DFT results

We ran r2SCAN on HSE06 geometries on N incorporated on the O sublattice next to the H interstitial in sapphire (Al2O3) (q = -1, S = 1/2, approximately C1 symmetry) (remark: this charge is never the stable one) and found that its net spin on all the Al atoms is 0.01 electrons, its net spin on all the H atoms is 0.66 electrons, its net spin on all the N atoms is 0.00 electrons and its net spin on all the O atoms is 0.33 electrons.